Calculated properties

| formula | symmetry | theory | result |
|---|---|---|---|
| C16H16FN3O4 | P-1 | r2SCAN+rVV10 | number of 2p electrons per nitrogen atom in filled states 3.8; centroid of the occupied N 2p PDOS (E$_{VBM}$ = 0) -4.60 eV; number of 2p electrons per fluorine atom in filled states 5.3; centroid of the occupied F 2p PDOS (E$_{VBM}$ = 0) -6.32 eV |
| PtCrTaO$_{6}$ | P4$_{2}$nm | r2SCAN+U | number of 5d electrons per platinum atom in filled states 7.6; centroid of the occupied Pt 5d PDOS (E$_{VBM}$ = 0) -4.03 eV; number of 3d electrons per chromium atom in filled states 4.0; centroid of the occupied Cr 3d PDOS (E$_{VBM}$ = 0) -2.53 eV; number of 5d electrons per tantalum atom in filled states 2.3; centroid of the occupied Ta 5d PDOS (E$_{VBM}$ = 0) -5.02 eV |
| FrHgF$_{5}$ | Imma | DFT-r2SCAN | number of 5d electrons per mercury atom in filled states 9.1; mercury 5d band centre (filled states only, Fermi level at zero) -6.88 eV; number of 2p electrons per fluorine atom in filled states 5.6; fluorine 2p band centre (filled states only, Fermi level at zero) -2.96 eV |
| Zr2Ni17 | R-3m | DFT-r2SCAN | number of 4d electrons per zirconium atom in filled states 3.0; zirconium 4d band centre (filled states only, Fermi level at zero) -2.92 eV; number of 3d electrons per nickel atom in filled states 8.8; nickel 3d band centre (filled states only, Fermi level at zero) -2.20 eV |